Calculated properties

Compound	Theory	Remark	ΔE_max of the proposed path vs. adsorbed reactant [eV]	top of the proposed energy profile, with the gas-phase reactant as the zero of energy [eV]
surface decomposition of SiH2Br2* to SiHBr2* + H* on the Si termination of Mo5Si3(110)	rev-vdW-DF2	this method missed its lab check; it probably has a faster way to split; no saddle was found on the path	0.00	-1.47